Calculated properties

an O vacancy near the interface of amorphous HfO2 on amorphous In2O3, 0.6 Å into the amorphous In2O3 from interface 1 by TASK (remark: one site in one model; a metastable level in HSE06; the glass itself may hold the carrier; the same calculation in HSE06 missed its lab check) => trap energy ET − EV for the +1/0 transition, with respect to the a-In2O3 valence band 1.25 eV